DFT results

HISS gives V$_{14}$PdIr (Pm-3m, No. 221) a ΔH$_{mix}$ relative to V$_7$Ir (Im-3m) and V$_7$Pd (Im-3m) of -7.080 meV atom⁻¹.